Calculated properties

La2ScTaO7 (Cmmm), in the unit cell of La2LuTaO7 / SCAN / computed band gap: 3.1 eV
6H-silicon carbide (P6$_3$mc, #186), pressure 12 GPa, P63mc form 2 before optimization / PW91 / computed band gap: 2.0 eV [expt.: SiC (6H, P63mc) at ambient pressure: band gap 3.03 eV (300 K)]
molybdenum ditelluride, 2D sheet / HSE06 / computed band gap: 1.7 eV
TiGeO$_4$ (Cmmm, #65) / PBE+U / computed band gap: 1.3 eV